hydroxylated α-cristobalite SiO2(101) (single silanols, 4.9 OH/nm²), C atom (in C4H13N2OZr; bonded to 3 H and N; C-N 1.45 Å) of the adsorbed product of the step O-Zr(NMe2)3* + H2O → O-Zr(NMe2)2(OH)* + HNMe2 (earlier: Zr(NMe2)4 binds at O-H and loses NMe2 as HNMe2), coverage 0.61 × 10¹⁴ cm⁻² by HSE06 ΔSCF on r2SCAN+rVV10 geometries (remark: its lab check passed, but had no case like this; the product may have lower forms) -> C 1s BE (vs. E_vac of the adsorbate-free surface, one-point calibration to experiment) 291.65 eV
0.25 ML O(hcp)/Ru(0001)-(2×2), C atom (bonded to 2 H, N and C) of intact adsorbed BuNH2, coverage 0.99 × 10¹⁴ cm⁻² by r2SCAN ΔSCF on r2SCAN+rVV10 geometries (remark: its lab check passed, but had no case like this) -> C 1s BE (vs. E_F, one-point calibration to experiment) 285.61 eV
Si(100)-(2×1), with one H on each dimer atom, C atom (in C4H9O; bonded to 3 H and C) of reacted butanal (turned into C4H9O (with H from the slab, on Si)), coverage 0.85 per nm² by PBEsol ΔSCF on r2SCAN+rVV10 geometries (remark: other products may be lower) -> C 1s BE (vs. E_vac of the adsorbate-free surface, one-point calibration to experiment) 289.46 eV
Mo(110), with half a layer of O in threefold hollows (2×1), C atom (bonded to O and Ru, and to 3 Mo of the surface) of intact adsorbed RuCpEt(CO)2, coverage 0.89 per nm² by RPBE ΔSCF on r2SCAN+rVV10 geometries (remark: its lab check passed, but had no case like this) -> C 1s BE (vs. E_F, one-point calibration to experiment) 285.18 eV